Simulation summary

BaBr9Cs3Mg2 in P-3m1; r2SCAN+rVV10; field gradient Vzz (Ba) -4.57 ×10²¹ V/m²; field gradient's asymmetry (Ba) 0.00; quadrupole coupling size (Ba) 26.1 MHz; highest NQR line (Ba) 13.0 MHz; field gradient Vzz (Mg) 0.071 ×10²¹ V/m²; field gradient's asymmetry (Mg) 0.00
CrN in Cmcm; r2SCAN; field gradient Vzz (Cr) -2.08 ×10²¹ V/m²; field gradient's asymmetry (Cr) 0.45; quadrupole coupling size (Cr) 7.55 MHz; highest NQR line (Cr) 3.90 MHz; field gradient Vzz (N) 0.67 ×10²¹ V/m²; field gradient's asymmetry (N) 0.29
MgPt5Zn2 in I4/mmm; r2SCAN; field gradient Vzz (Mg) -0.20 ×10²¹ V/m²; field gradient's asymmetry (Mg) 0.00; quadrupole coupling size (Mg) 0.975 MHz; highest NQR line (Mg) 0.293 MHz; field gradient Vzz (Zn) -1.71 ×10²¹ V/m²; field gradient's asymmetry (Zn) 0.00
Mg3SeTe2 in Cc; r2SCAN+rVV10; field gradient Vzz (Se) 1.50 ×10²¹ V/m²; field gradient's asymmetry (Se) 0.28
FH6NaO6Te in R3; r2SCAN+rVV10; field gradient Vzz (F) -4.59 ×10²¹ V/m²; field gradient's asymmetry (F) 0.00
Ca2Cl8MnSn in P2/m; r2SCAN+U+rVV10; field gradient Vzz (Ca) -0.67 ×10²¹ V/m²; field gradient's asymmetry (Ca) 0.69; quadrupole coupling size (Ca) 0.664 MHz; highest NQR line (Ca) 0.135 MHz; field gradient Vzz (Mn) 1.17 ×10²¹ V/m²; field gradient's asymmetry (Mn) 0.52
KP2S7Y in P2_1/c; r2SCAN; field gradient Vzz (K) -0.44 ×10²¹ V/m²; field gradient's asymmetry (K) 0.76; quadrupole coupling size (K) 0.639 MHz; highest NQR line (K) 0.349 MHz; field gradient Vzz (Y) -3.74 ×10²¹ V/m²; field gradient's asymmetry (Y) 0.84
As2CaCuNi in I-4m2; r2SCAN; field gradient Vzz (Ca) -0.39 ×10²¹ V/m²; field gradient's asymmetry (Ca) 0.00; quadrupole coupling size (Ca) 0.381 MHz; highest NQR line (Ca) 0.082 MHz; field gradient Vzz (Ni) 1.39 ×10²¹ V/m²; field gradient's asymmetry (Ni) 0.00